DFT results

Calculations on TiCo4Cu3 (space group I4/mmm) with DFT (PBEsol) yield a net moment of 0.58 μB/atom.